Crystal  Symmetry  Theory  Heat of formation [eV atom⁻¹]
hexagonal Lu2IrSi3  P6/mmm  r2SCAN+rVV10  -0.94
rhombohedral Ga3O3(PO4)  R3m  r²SCAN  -2.21
orthorhombic ZnGa2AsP2H3Se  Cmc21  HSE06  -0.33
Li3GeSb3Te7  R3  r2SCAN+rVV10  -0.44
cubic Tl3TaSe4  I-43m  r2SCAN+rVV10  -0.68
Na12Ti2SiS12  P-421c  LDA  -1.22
hexagonal Ca2Cu2P2H  P-6m2  r²SCAN  -0.84
rhombohedral Rb2Na2BeP2  R-3m  r²SCAN  -0.46